[GGA-PBEsol] In3RhMg12 in P4/mmm, Al(In) (site 2 of 2), x_Al = 8.33%: density of states within about 0.4 eV of the Fermi level = 0.415 states/eV per atom
[optPBE-vdW] Y3GeTe2 in C2/m, Hf substituting for Y (site 2 of 2), 1 in 18: density of states within about 0.4 eV of the Fermi level = 0.366 states/eV per atom
[r²SCAN] InZr2N MAX phase: density of states within about 0.4 eV of the Fermi level = 0.389 states/eV per atom
[r²SCAN] Sc4Ir2PdZn in R-3m, Ag substituting for Zn, 1 in 4: density of states within about 0.4 eV of the Fermi level = 0.505 states/eV per atom
[HSE12] Pt2Pd3Cu in P4/mmm: density of states within about 0.4 eV of the Fermi level = 0.749 states/eV per atom
[HSE06] tetragonal GeP, H(i) (q = 0), supercell of 32 atoms: density of states within about 0.4 eV of the Fermi level = 0.213 states/eV per atom
[HSE06] YSi3 in I4/mmm, Sn(Si) (site 2 of 2), substituted fraction x = 1/24: density of states within about 0.4 eV of the Fermi level = 0.308 states/eV per atom
[GGA-PBEsol] Pd6BaSb4 in P-6m2, As(Sb) (9-fold site), substituted fraction x = 1/12: density of states within about 0.4 eV of the Fermi level = 0.481 states/eV per atom
[GGA-PBEsol] Zn8ScMg3 in P3m1, V(Zn) (q = 0) (site 3 of 4), supercell of 36 atoms: density of states within about 0.4 eV of the Fermi level = 0.371 states/eV per atom
[GGA-PBEsol] CuNiWTi in P4mm, Pt(Cu), substituted fraction x = 1/8: density of states within about 0.4 eV of the Fermi level = 0.903 states/eV per atom, largest spin moment on one atom = 0.000 μB
[r²SCAN] PdNi7 in Fm-3m, Au substituting for Pd, 1 in 4: density of states within about 0.4 eV of the Fermi level = 1.153 states/eV per atom, largest spin moment on one atom = 0.815 μB
[HSE06] ordered TiSi0.5Ge1.5 in C222, Ga(Si), substituted fraction x = 1/6: density of states within about 0.4 eV of the Fermi level = 0.304 states/eV per atom
[mTASK] NiPdCo in P3m1, Au(Ni) (site 3 of 4), x_Au = 25%: density of states within about 0.4 eV of the Fermi level = 0.846 states/eV per atom, spin polarisation near the Fermi level = -64.09 %, net spin moment of the cell = 11.71 μB, largest spin moment on one atom = 2.168 μB
[r2SCAN+rVV10] Al2CuMo in Cmmm, Al(Mo) (q = 0), supercell of 32 atoms: density of states within about 0.4 eV of the Fermi level = 0.361 states/eV per atom
[r²SCAN] Pd13Cu3 in Amm2, neutral Cu vacancy (next to 1 Cu and 11 Pd), 32-atom cell: density of states within about 0.4 eV of the Fermi level = 1.413 states/eV per atom
[optB86b-vdW] L12 TiPt3 in Pm-3m: density of states within about 0.4 eV of the Fermi level = 0.821 states/eV per atom
[optB88-vdW] PdPtCo2 in P4/mmm: density of states within about 0.4 eV of the Fermi level = 1.225 states/eV per atom, spin polarisation near the Fermi level = -62.59 %, largest spin moment on one atom = 1.847 μB
[HSE06+D3(BJ)] WVS4 in P-3m1, Sc substituting for V, 1 in 6: density of states within about 0.4 eV of the Fermi level = 0.080 states/eV per atom, spin polarisation near the Fermi level = 57.64 %, net spin moment of the cell = 4.17 μB, largest spin moment on one atom = 1.040 μB
[LDA] ordered Ru3Al2Si0.5Ge0.5 in C2/m: density of states within about 0.4 eV of the Fermi level = 0.569 states/eV per atom
[GGA-PBEsol] Al2Fe3Si in P-3m1, Cu(Fe) (8-fold site), substituted fraction x = 1/27: density of states within about 0.4 eV of the Fermi level = 0.890 states/eV per atom, spin polarisation near the Fermi level = -22.94 %
[r2SCAN+D3(BJ)] Al2Au4ScCa in R-3m, Sn(Al), substituted fraction x = 1/8: density of states within about 0.4 eV of the Fermi level = 0.369 states/eV per atom
[GGA-PBEsol] Y2Pd3RhGe4 in P-4m2, neutral Pd vacancy (4-fold site), 40-atom cell: density of states within about 0.4 eV of the Fermi level = 0.505 states/eV per atom
[EV93] ordered Hf0.25Zr0.25Ti0.5N in P4/mmm, V(N) (q = 0) (next to 4 Hf and 2 Ti), supercell of 32 atoms: density of states within about 0.4 eV of the Fermi level = 0.447 states/eV per atom
[GGA-PBEsol] Hf2GeN in P63/mmc, C substituting for N, 1 in 8: density of states within about 0.4 eV of the Fermi level = 0.354 states/eV per atom
[SG4] Ti7CN6 in C2/m, neutral Ti vacancy (site 1 of 4), 42-atom cell: density of states within about 0.4 eV of the Fermi level = 0.351 states/eV per atom
[TASK] V6WGe in Pm-3: density of states within about 0.4 eV of the Fermi level = 0.800 states/eV per atom
[r2SCAN+D3(BJ)] RhNi3Se8 in P-3m1: density of states within about 0.4 eV of the Fermi level = 0.365 states/eV per atom
[vdW-DF-cx] hexagonal WC in P-6m2: density of states within about 0.4 eV of the Fermi level = 0.168 states/eV per atom
[LDA] OsOCl2 in Immm: density of states within about 0.4 eV of the Fermi level = 0.206 states/eV per atom
[HSE06] Pt4Rh in R-3m, Pd(Pt) (next to 12 Pt), substituted fraction x = 1/28: density of states within about 0.4 eV of the Fermi level = 1.169 states/eV per atom
[BEEF-vdW] CoSi4 in I4/mmm, In(Si), substituted fraction x = 1/20: density of states within about 0.4 eV of the Fermi level = 0.303 states/eV per atom
[GGA-PBEsol] GaAu2BaSi in Cmme, Ag(Au) (4-fold site), substituted fraction x = 1/12: density of states within about 0.4 eV of the Fermi level = 0.494 states/eV per atom